First-principles data

When bulk ZnAs2 (P21/c) is measured, the band gap is 0.9 eV (298 K). The (001) surface of ZnAs2 (P43212) (4.8 Å film) was studied in HSEsol, where its calculated minimum direct band gap equals 2.287 eV.